DFT results

| compound | case | theory | remark | result |
|---|---|---|---|---|
| amorphous phase of InGaZnO<sub>4</sub> (270 K/ps quench) | In atom (bonded to 6 O; 3.87 Å from the defect) at an O vacancy (charge +2; the missing O was bonded to 1 In and 3 Zn; nearest metals Zn at 1.9 Å, Zn at 2.1 Å, In at 2.6 Å, Zn at 2.9 Å and Ga at 3.3 Å) | HSE06 on r²SCAN geometries | such values missed their lab check, which had only other elements; a learned potential made the glass; includes a lasting rearrangement of the glass | ¹¹⁵In NQCC (C_Q) 273 MHz |
| polar orthorhombic (Pca21) Hf<sub>0.5</sub>Zr<sub>0.5</sub>O<sub>2</sub> with Ge on 6.25% of the cation sites | (001) film at -3% biaxial strain, one quasi-random Hf15Zr15Ge2O64 cell, uniform polarization reversal with the polar and spacer layers swapping roles | DFT (LDA) | not checked against measurements | ΔE<sub>sw</sub> (switching barrier) 50.6 meV per formula unit; E<sub>reversed</sub> − E<sub>initial</sub> (dopants fixed in place) 1.7 meV per formula unit; half the switched polarization along c 58.8 μC/cm2 |
| aqueous [CaF(H2O)7]⁺ | dodecahedral, singlet | ωB97M-V/SMD//B3LYP-D4 with no outer waters | - | IAO partial charge of Ca 1.77 e; IAO charge on the F ligand -0.80 e; IAO charge per coordinated H2O (avg.) 0.00 e; most positive H atomic charge (IAO) 0.429 e |
| SiClBr<sub>2</sub>⁺ + Cl + 2e⁻ channel in electron ionization of gaseous SiCl<sub>2</sub>Br<sub>2</sub> | - | B2GP-PLYP-D3(BJ)//ωB97X-D3(BJ) | not checked against measurements | minimum energy thermochemically required for the reaction at 0 K 12.12 eV |